compound & case & method & remark & result \\
\hline
a bilayer of GaSe-type Ga2SSe (Se-Ga-Ga-S from the bottom) on HfS2 sliding from AbC AbbA to AbC BccB stacking & sites lettered from the bottom, anions in capitals, strained to a common lattice & DFT (LDA) & not checked against measurements & peak interlayer shear stress (out of AbC AbbA stacking) 418 MPa \\
parallel bilayer of GaSe-type InS on SnSe2 sliding from AbC AbbA to AbC BccB stacking & sites lettered from the bottom, anions in capitals, strained to a common lattice & DFT (LDA) & not checked against measurements & peak interlayer shear stress (out of AbC AbbA stacking) 431 MPa \\
a bilayer of α-In2Se3-type In2S3 (fourfold side down) sliding from AbBcA BaAcB to AbBcA CbBaC stacking & sites lettered from the bottom, anions in capitals & rev-vdW-DF2 & not checked against measurements; rough, as the gap is nearly or fully closed; a layer's own planes slip at some shifts, so it may keep its form only by symmetry & peak interlayer shear stress (out of AbBcA BaAcB stacking) 344 MPa \\